Within r2SCAN+rVV10, Nb<sub>2</sub>Ru in I4/mmm is found to have a N(E) within ~0.2 eV of E<sub>F</sub> of 0.863 states/eV per atom and a mean Fermi velocity ⟨v<sub>F</sub>⟩ of 4.066 10⁵ m/s.